1. hexagonal GaN, (Hᵢ + Li_Ga) complex, charge +1, spin 1, about Cs symmetry, nucleus: Ga with 4 N at 1.91 to 1.99 Å and 1 Li at 2.59 Å, 1.99 Å from the atom with the most spin, mean of 2 alike: DD-PBE0 on HSE06 geometries quadrupole coupling eQVzz/h of ⁶⁹Ga 23.1 MHz, net spin on the atom (in its Voronoi cell) -0.002 electrons